Computed values

1. α-Al<sub>2</sub>O<sub>3</sub>, F-Ge pair (F<sub>O</sub>–Ge<sub>Al</sub>), charge +1, spin 1/2, about C1 symmetry, nucleus: O with 3 Al at 1.86 to 1.96 Å and 1 Ge at 1.91 Å, 1.91 Å from the atom with the most spin: HSE06 hybrid DFT (remark: this charge is never the stable one) principal ¹⁷O hyperfine value (smallest in size) -85.4 MHz, principal ¹⁷O hyperfine value (middle in size) -85.6 MHz, principal ¹⁷O hyperfine value (largest in size) -145 MHz, core-polarization part of the isotropic ¹⁷O hyperfine coupling 14.9 MHz
2. monoclinic HfO<sub>2</sub>, Se on the O site (Se<sub>O</sub>), charge +3, spin 1/2, on the O site with 3 Hf at a mean 2.08 Å, about C1 symmetry, nucleus: O with 4 Hf at 2.15 to 2.32 Å, 2.94 Å from the atom with the most spin: HSE06 hybrid DFT (remark: this charge is never the stable one) principal ¹⁷O hyperfine value (smallest in size) -1.41 MHz, principal ¹⁷O hyperfine value (middle in size) -1.55 MHz, principal ¹⁷O hyperfine value (largest in size) -8.74 MHz, core-polarization part of the isotropic ¹⁷O hyperfine coupling 1.89 MHz